GGA-PBE run on LiFeI4, 2D slab finished: magnetization M = 0.00 Bohr magnetons per atom
RPBE run on MoPt2Ni2Si4 (P3m1, no. 156) finished: ΔE_f = -0.14 eV atom⁻¹
rev-vdW-DF2 run on SiBr4 (P21/c), +1.5% biaxial strain in the (100) plane finished: hole effective mass m_h* harmonically averaged over directions = 2.197 mₑ, ΔE vs. the undeformed cell = 0.208 meV/atom, direction-averaged in-plane stress σ_ip (positive for tension) = 0.229 GPa
r²SCAN run on cubic K3Bi, -1% uniaxial strain along [110] finished: ρ = 3.412 g/cc, mean nearest-neighbour (NN) spacing = 3.714 Å, d_min(Bi–first shell) = 3.714 Å, maximum distance from Bi to its first-shell neighbors = 3.731 Å, average strain perpendicular to the loading direction = 0.299 %; vs measured: unstrained K3Bi (hexagonal, P63/mmc): density 2.98 g/cm³ (calculated density)
LAK run on Heusler MnCo2Ga finished: density of states N(E) averaged over approximately E_F ± 0.2 eV = 0.847 states/eV per atom, mean Fermi speed = 2.942 10⁵ m/s, spin polarization around the Fermi energy = -45.34 %, largest atomic spin magnetic moment = 3.153 Bohr magnetons; vs measured: ordered moment 3 μB (L21, for Mn)
LDA run on Li2ScTa (Pmm2, no. 25), +1.5% uniaxial strain along [100] (remark: doubtful: the average over energy may be far from the value at the Fermi level itself, and can even change the other way) finished: density of states N(E) averaged over approximately E_F ± 0.2 eV = 0.740 states/eV per atom
r²SCAN run on 2H-SiC (P63mc, no. 186), +0.75% biaxial strain in the (0001) plane finished: computed direct band gap = 4.369 eV; vs measured: unstrained SiC (3C, F-43m): smallest direct gap 6.0 eV (298 K)
LAK run on VW2Si6 (Fmmm, no. 69) finished: density of states N(E) averaged over approximately E_F ± 0.2 eV = 0.287 states/eV per atom
AM05 run on WMo (Cmmm), +0.8% uniaxial strain along [001] (remark: without LO-TO splitting) finished: highest phonon wavenumber at q = 0 (without LO–TO splitting) = 253 cm^-1
PET-OMat-S (machine-learned potential) run on LaBi3 (Pm-3m) finished: volume = 31.7 A^3/atom
SevenNet-l3i5+D3(BJ) (machine-learned potential) run on ScTaCl8 (P2) finished: B_0 = 12 GPa
GGA-PBEsol run on Zr2S3Te (R-3m, no. 166) finished: ρ = 4.625 g/cc, mean nearest-neighbour (NN) spacing = 2.607 Å, a-axis length = 7.562 Å, c = 17.67 Å, mean bond length between the Zr site and its 6 nearest neighbours = 2.636 Å